First-principles data

1. Ce:HfO₂ in the antipolar Pbca phase, 12.5 cation% Ce, stress-free, Hf₂₈Ce₄O₆₄ SQS supercell, one configuration: r²SCAN+rVV10 mean Ce charge state from Bader partitioning, positive for electron loss 2.41 e, mean Hf charge state from Bader partitioning, positive for electron loss 2.73 e, mean O charge state from Bader partitioning, positive for electron loss -1.34 e
2. Ce-substituted Pca2₁ ZrO₂, 18.8% of cation sites, stress-free, Zr₂₆Ce₆O₆₄ SQS supercell, one configuration: r²SCAN+rVV10 mean Ce charge state from Bader partitioning, positive for electron loss 2.41 e, mean Zr charge state from Bader partitioning, positive for electron loss 2.69 e, mean O charge state from Bader partitioning, positive for electron loss -1.32 e
3. Ce-doped t-HfO₂ (P42/nmc, 6.25% Ce on cation sites), stress-free, Hf₃₀Ce₂O₆₄ SQS supercell, one configuration: r²SCAN+rVV10 mean Ce charge state from Bader partitioning, positive for electron loss 2.42 e, mean Hf charge state from Bader partitioning, positive for electron loss 2.74 e, mean O charge state from Bader partitioning, positive for electron loss -1.36 e
4. Pbcn-phase HfO₂ with Ce substituting 6.25% of the cations, epitaxially strained to the (001) plane of the polar phase at -1% biaxial strain, in its own lowest-energy orientation, single Hf₃₀Ce₂O₆₄ SQS: r²SCAN+rVV10 mean Ce charge state from Bader partitioning, positive for electron loss 2.44 e, mean Hf charge state from Bader partitioning, positive for electron loss 2.74 e, mean O charge state from Bader partitioning, positive for electron loss -1.36 e
5. Pca2₁ ZrO₂ with Ce on 12.5% of cation sites, the dopants filling neighbouring cation planes one after another along b, σ = 0, Zr₂₈Ce₄O₆₄ supercell: r²SCAN+rVV10 mean Ce charge state from Bader partitioning, positive for electron loss 2.42 e, mean Zr charge state from Bader partitioning, positive for electron loss 2.69 e, mean O charge state from Bader partitioning, positive for electron loss -1.33 e
6. Ce-substituted Pca2₁ Hf₀.₅Zr₀.₅O₂, 18.8% of cation sites, stress-free, Hf₁₃Zr₁₃Ce₆O₆₄ SQS supercell, one configuration: r²SCAN+rVV10 mean Ce charge state from Bader partitioning, positive for electron loss 2.41 e, mean Hf charge state from Bader partitioning, positive for electron loss 2.73 e, mean Zr charge state from Bader partitioning, positive for electron loss 2.69 e, mean O charge state from Bader partitioning, positive for electron loss -1.33 e
7. Pbcn-phase Hf₀.₅Zr₀.₅O₂ with Ce substituting 6.25% of the cations, epitaxially strained to the (001) plane of the polar phase at -3% biaxial strain, in its own lowest-energy orientation, single Hf₁₅Zr₁₅Ce₂O₆₄ SQS: r²SCAN+rVV10 mean Ce charge state from Bader partitioning, positive for electron loss 2.43 e, mean Hf charge state from Bader partitioning, positive for electron loss 2.73 e, mean Zr charge state from Bader partitioning, positive for electron loss 2.69 e, mean O charge state from Bader partitioning, positive for electron loss -1.35 e
8. Ce-substituted Pca2₁ HfO₂, 12.5% of cation sites, (111) layer biaxially strained by -2%, one Hf₂₈Ce₄O₆₄ quasirandom cell, no configurational averaging: r²SCAN+rVV10 mean Ce charge state from Bader partitioning, positive for electron loss 2.41 e, mean Hf charge state from Bader partitioning, positive for electron loss 2.73 e, mean O charge state from Bader partitioning, positive for electron loss -1.34 e
9. ZrO₂:Ce (6.25 cat%) in the monoclinic P21/c phase, epitaxially strained to the (111) plane of the polar phase at +2% biaxial strain, in its own lowest-energy orientation, single Zr₃₀Ce₂O₆₄ SQS: r²SCAN+rVV10 mean Ce charge state from Bader partitioning, positive for electron loss 2.40 e, mean Zr charge state from Bader partitioning, positive for electron loss 2.68 e, mean O charge state from Bader partitioning, positive for electron loss -1.33 e